Calculated properties

1. icosahedral boron arsenide (B6As), point defect H_i: r²SCAN with HSE06 band edges zero phonon line (hole capture at charge -1) 2.41 eV, relaxation energy (hole capture at charge -1) 0.13 eV, mean phonon energy (hole capture at charge -1) 124 meV, classical barrier to nonradiative capture (hole capture at charge -1) 9.94 eV, emission peak if radiative (hole capture at charge -1) 2.28 eV, emission width at 300 K (hole capture at charge -1) 0.30 eV
2. BiSnSbO6 [P-31c], N on O's site: r²SCAN with HSE06 band edges zero phonon line (electron capture at charge 0) 2.24 eV, relaxation energy (electron capture at charge 0) 1.03 eV, mean phonon energy (electron capture at charge 0) 46 meV, lower bound on the Huang Rhys factor (electron capture at charge 0) 22.6, classical barrier to nonradiative capture (electron capture at charge 0) 0.35 eV, emission peak if radiative (electron capture at charge 0) 1.21 eV
3. sinoite (Si2ON2), point defect V_N: r²SCAN with HSE06 band edges (remark: further charges may be stable) zero phonon line (electron capture at charge +1) 3.62 eV, relaxation energy (electron capture at charge +1) 1.42 eV, mean phonon energy (electron capture at charge +1) 75 meV, lower bound on the Huang Rhys factor (electron capture at charge +1) 18.9, classical barrier to nonradiative capture (electron capture at charge +1) 0.85 eV, emission peak if radiative (electron capture at charge +1) 2.19 eV
4. As1 In1 Se3 [Cmc21, no. 36], point defect Se_As: r²SCAN+rVV10 with HSE06 band edges (remark: further charges may be stable) zero phonon line (hole capture at charge -1) 0.62 eV, relaxation energy (hole capture at charge -1) 0.26 eV, mean phonon energy (hole capture at charge -1) 15 meV, lower bound on the Huang Rhys factor (hole capture at charge -1) 17.3, classical barrier to nonradiative capture (hole capture at charge -1) 0.12 eV, emission peak if radiative (hole capture at charge -1) 0.36 eV